Calculated properties

PET-OMat-S (machine-learned potential) predicts that rhombohedral Ge1 N2 Zr1 [No. 166] has a C44 of 62.23 GPa. MACE-MPA-0 (machine-learned potential) predicts that trigonal Al5 C6 Ga5 P2 [No. 156] has a C44 of 46.47 GPa. PET-OMAD-S (machine-learned potential) predicts that defect chalcopyrite ZnGa$_{2}$Se$_{4}$ has a C44 of 37.30 GPa, a polycrystalline Poisson's ratio ν (Hill average) of 0.230, a polycrystalline P-wave velocity of 3.819 km s⁻¹, a S-wave velocity of the polycrystalline material of 2.263 km s⁻¹ and a θ$_{D}$ from the mean sound velocity of 260.5 K. MACE-MPA-0 (machine-learned potential) gives tetragonal C2 Nb1 Sn1 [No. 115] a C44 of 33.99 GPa, a polycrystalline Poisson's ratio ν (Hill average) of 0.336, a polycrystalline P-wave velocity of 4.586 km s⁻¹, a S-wave velocity of the polycrystalline material of 2.278 km s⁻¹ and a θ$_{D}$ from the mean sound velocity of 304.5 K. MACE-MPA-0 (machine-learned potential) predicts that rhombohedral Mg1 N2 Si1 [No. 160] has a C44 of 37.77 GPa. SevenNet-0+D3(BJ) (machine-learned potential) predicts that tetragonal Al4 Bi1 Sb3 [No. 115] (at the lattice parameters of Ga$_{4}$Sb$_{3}$Bi) has a C44 of 19.66 GPa, a polycrystalline Poisson's ratio ν (Hill average) of 0.366, a polycrystalline P-wave velocity of 4.019 km s⁻¹, a S-wave velocity of the polycrystalline material of 1.846 km s⁻¹ and a θ$_{D}$ from the mean sound velocity of 200.3 K. GFN1-xTB (tight binding) predicts that hexagonal B6 N5 P1 [No. 187] has a C44 of 2.23 GPa and a polycrystalline Poisson's ratio ν (Hill average) of 0.301. PET-OMat-S (machine-learned potential) gives tetragonal Ce1 Co1 Fe1 Ge2 [No. 119] a C44 of 76.68 GPa. DFT-PBEsol gives YInN2 [P4/mmm] a C44 of 107.7 GPa. Measurements on W (Im-3m) find a C44 of 151 GPa (bcc, single crystal, 298 K), a Poisson's ratio of 0.27 (298 K, typical handbook value, wrought metal), a longitudinal speed of sound of 5410 m/s, a transverse speed of sound of 2.909 km/s (cubic, 0 K) and a Debye temperature of 315 K (calorimetric, fit at T near theta/2). DFT (LDA) gives W [Im-3m] a C44 of 153.9 GPa, a polycrystalline Poisson's ratio ν (Hill average) of 0.295, a polycrystalline P-wave velocity of 5.297 km s⁻¹, a S-wave velocity of the polycrystalline material of 2.856 km s⁻¹ and a θ$_{D}$ from the mean sound velocity of 381.5 K. Stillinger-Weber (force field) gives trigonal Cd1 Te3 Zn2 [No. 156] a C44 of 16.99 GPa, a polycrystalline Poisson's ratio ν (Hill average) of 0.318, a polycrystalline P-wave velocity of 3.664 km s⁻¹, a S-wave velocity of the polycrystalline material of 1.892 km s⁻¹ and a θ$_{D}$ from the mean sound velocity of 202.7 K. EAM (force field) gives AgCuAl2 [R3m] a C44 of 32.32 GPa, a polycrystalline Poisson's ratio ν (Hill average) of 0.355, a polycrystalline P-wave velocity of 5.127 km s⁻¹, a S-wave velocity of the polycrystalline material of 2.431 km s⁻¹ and a θ$_{D}$ from the mean sound velocity of 325.4 K.